Computed values

When a P substitutional on Si (next to 4 Si) in GeSi2 (P3m1, #156) (1 in 16) is calculated with DFT-PBEsol, the substitutional energy is 0.2 eV.
We ran PBE+D3(BJ) on a two-dimensional structure of YCl (R-3m, #166) (1 layer) and found that its DOS near E_F (about ±0.2 eV) is 1.585 states/eV per atom.